DFT results

1. monoclinic MnSb$_{2}$S$_{4}$: r2SCAN+rVV10 mean vibrational wavenumber of the Mn sublattice 136 cm-1, mean vibrational wavenumber of the Sb sublattice 107 cm-1, mean vibrational wavenumber of the S sublattice 214 cm-1